| Crystal | Symmetry | System | Theory | Strain energy [meV per atom] | Shear stress σ_s [GPa] |
|---|---|---|---|---|---|
| Ti₂ZrBa₃O₉ | P4/mmm | [100]–[001] shear strain: +1.5% | DFT (PBEsol) | 1.041 | 1.605 |